Computed values

We ran HISS + one-dimensional multiphonon theory with HSE06 coupling on a V$_{Si}$ center in sinoite (Si$_2$N$_2$O) (M$_{tot}$ = 1 μ_B at q = -1, M$_{tot}$ = 0 μ_B at q = -2, metastable state at q = -2) (remark: one charge is never the lowest (negative U); from an extrapolated curve; other routes probably dominate; such values missed their lab check badly, and real capture can be far faster) and found that its hole capture cross-section σ$_p$ at 300 K via direct multiphonon emission, defect charge q = -2 before capture is 2.1e-18 cm². When the reaction Si-O + H2O → Si-OH + H-O of one molecule with one Si-O bond in a-Y$_2$Si$_2$O$_7$ (scission of one typical 1.64 Å bond, first shell of attacked Si: 4 O, of departing O: 1 Si + 2 Y, O-centered angles involving this bond 97° and 124°) is calculated with transition-state theory on r²SCAN+rVV10 (remark: not checked against measurements; a learned potential made the glass; other bonds change too; the search is unsure in glasses with a metal; the highest of 2 saddles; includes the molecule's move from another atom, where it may react more easily; a higher saddle may lie on the way; no tunnelling or back reaction), the lg k at 400 °C (rate constant k in s⁻¹, reactant molecule already beside the bond) is 2.6 and the lg k at 900 °C (rate constant k in s⁻¹, reactant molecule already beside the bond) is 7.2.